Calculated properties

an added gallium atom in amorphous SiOₓ at x = 1.5 (most stable site in each amorphous cell, cell-averaged) was studied in DD-PBE0 on r2SCAN geometries (remark: not checked against measurements; the glass is a bond-switching model; a charge between them is left out, as it didn't stay on the guest), where its (3+/+) thermodynamic transition level above the valence band edge equals 0.45 eV.
Scandium on the germanium site in alpha-germanium telluride [R3m] (chemical potentials referenced to the elemental phases) was studied in r2SCAN+rVV10 with HSE06 band edges (remark: not checked against measurements), where its defect formation energy with E<sub>F</sub> halfway between the VBM and CBM equals -2.58 eV and its most stable charge state with the Fermi level at midgap equals 1 e.
A surface O atom (bonded to H and Zr, and to Hf of the adsorbate; 0.4 Å above the adsorbate-free surface's top heavy atom) beside the adsorbed product of the step O-H* + HfCl4 → O-HfCl3* + HCl on ZrO<sub>2</sub>(-111) (monoclinic, hydroxylated, bridging OH at 4.5 nm⁻²) (adsorbate coverage of 0.75 per nm²) was studied in PBEsol ΔSCF on r2SCAN+rVV10 geometries (remark: its lab check passed, but had no case like this; the product may have lower forms), where its oxygen 1s ionisation energy referred to the adsorbate-free surface's vacuum level after calibration against a single measured line equals 536.56 eV and its O 1s chemical shift referenced to the substrate's own O 1s line equals 1.73 eV.
The reaction MoOCl4 → MoOCl3* + Cl* at a full inhibitor layer of bis(dimethylamino)dimethylsilane (bound by SiMe2(NMe2)2 → SiC4H12N* + C2H6N*; 1.3 per nm²) on clean tungsten (110) surface (1.48 nm² supercell) was studied in rev-vdW-DF2//r2SCAN+rVV10 (remark: not checked against measurements; other bonds change too), where its reaction energy to the adsorbed products, relative to the separated reactants equals -4.71 eV.
Within PBEsol, the 180° polarization domain wall on (10-10) in wurtzite-structure ZnO (m-plane IDB*, +4% basal-plane biaxial strain) (remark: not checked against measurements) is found to have a domain wall energy of 118.8 mJ/m², an activation energy per unit area for moving the entire domain wall one step of 120.0 mJ/m² and a polarisation difference between the two domains separated by the wall of 137.0 μC cm⁻².
aqueous [Pd(NH2OH)(H2O)3]²⁺ (square planar, singlet, ligand bound by 1 amine N, protonated at O on N; ligand, in any protonation state: hydroxylamine) was studied in ωB97M-V/SMD//B3LYP-D4 with no outer waters, where its intrinsic atomic orbital (IAO) charge of the Pd atom equals 1.01 e, its IAO-derived net charge of bound NH<sub>2</sub>OH equals 0.40 e, its mean q<sub>IAO</sub> per H₂O ligand equals 0.20 e and its IAO partial charge of the most positively charged hydrogen atom equals 0.455 e.
Lithium on the gallium site in wurtzite gallium nitride (charge -2, atom: Ga with 4 N at 1.88 to 1.98 Å, 3.1 Å from the defect) was studied in r2SCAN ΔSCF (remark: such values missed their lab check, which had only other elements), where its Ga 2p binding energy shift with respect to the pristine bulk equals -0.96 eV, its initial-state contribution to the Ga 2p core-level shift relative to the perfect crystal equals -0.96 eV and its ΔE<sub>B</sub>(Ga 2p) due to final-state effects (vs. the pristine host) equals 0.00 eV.
CH<sub>3</sub>CO adsorbed on the Ni(111) surface was studied in rev-vdW-DF2 (remark: this method missed its lab check), where its formation energy E<sub>f</sub> with respect to gaseous CH<sub>4</sub>, H<sub>2</sub>O and H<sub>2</sub> equals 1.72 eV.
the gas-phase reaction RuH2(PF3)4 → RuH2(PF3)3 + PF3 was studied in a collision-limit estimate on ωB97M-V//PBE0-D3(BJ) (remark: not checked against measurements), where its log₁₀ of the upper-bound high-pressure-limit rate coefficient in s⁻¹ at 200 °C equals -1.4, its log₁₀ of the upper-bound high-pressure-limit rate coefficient in s⁻¹ at 300 °C equals 2.2 and its log₁₀ of the upper-bound high-pressure-limit rate coefficient in s⁻¹ at 400 °C equals 4.6.
an interstitial Rh impurity in hydrogenated silicon nitride dielectric (amorphous SiN:H, [H] = 20 at.%) (for q = 0, averaged over cells with only the lowest-energy site of each counted) was studied in PBEsol on r2SCAN geometries (remark: not checked against measurements; the glass is a bond-switching model; the glass settled further in some cells; the guest binds to a flaw of the glass in some cells), where its solution energy relative to bulk Rh equals 1.75 eV and its incorporation energy relative to an isolated Rh atom equals -4.92 eV.
Within LAK on r2SCAN geometries, an O atom (bonded to 3 In and 1 Zn; 3.79 Å from the defect) at interstitial H (charge -1; as H on metal; nearest metals Ga at 1.6 Å, Zn at 1.8 Å, Ga at 2.9 Å, In at 3.0 Å and Ga at 3.2 Å) in amorphous InGaZnO4 (remark: such values missed their lab check; a learned potential made the glass; usually not the lowest form at this charge) is found to have a ¹⁷O quadrupolar coupling constant C_Q of -3.22 MHz.
Within RPBE//rev-vdW-DF2, the formation of cyclo[CH(SiCl)CHCHCHCH]* and Cl* from cyclo[CH(SiCl<sub>2</sub>)CHCHCHCH]* on the Si termination of tetragonal MoSi<sub>2</sub>(112) (remark: the surface itself rearranges) is found to have a forward activation barrier from the adsorbed reactant of 0.86 eV.